Simulation summary

compound  system  functional  remark  harmonic wavenumber of the band's lowest mode [cm-1]  harmonic wavenumber of the band's highest mode [cm-1]
amorphous SiO2 with 4.1 OH per nm²  band of the antisymmetric deformation of CH3 bonded to N (mixed with the antisymmetric deformation of CH3 bonded to C; 5 modes per cell) at the reacting site before the step O-H* + O-Hf(NEtMe)3* → (O)2Hf(NEtMe)2* + HNEtMe (earlier: Hf(NEtMe)4 binds at O-H and loses NEtMe as HNEtMe), 1.5 nm² cell  r2SCAN+rVV10  such values missed their lab check in r2SCAN+rVV10; one small patch, and a learned potential made the glass  1472  1509